First-principles data

HSE06+D3 gives ICl3 (space group P-1) (at 2 GPa) a calculated band gap of 2.67 eV.
HSE06 gives Al2 P1 Sb1 (space group R3m, no. 160) (at a pressure of 2 GPa) a calculated band gap of 1.04 eV.
Experimentally, Ge1 O2 (rutile, P42/mnm) has a band gap of 4.68 eV. HSE06 predicts that Ge1 O2 (space group I$\bar{4}$m2, no. 119) has a calculated band gap of 5.77 eV.
BEEF-vdW gives Cu1 In1 S1 Te1 (space group Cc, no. 9) (remark: doubtful: the gap is so narrow that the bands may be crossed or inverted) a calculated band gap of 0.11 eV.
PBEsol gives Ba3As2P4N8O6 (space group P-1) (-2.4% uniaxial strain along [001]) a calculated band gap of 3.64 eV.
SCAN predicts that Ag1 Sn1 (space group Pmma, no. 51) has a calculated band gap of 0.00 eV.
GW (G₀W₀@HSE06) gives Ca1 O8 Zn7 (space group P3m1, no. 156) a calculated band gap of 3.40 eV.
PBEsol gives F1 In1 Se1 (space group P6$_{3}$mc, no. 186) (remark: doubtful: the gap is so narrow that the bands may be crossed or inverted) a calculated band gap of 0.04 eV.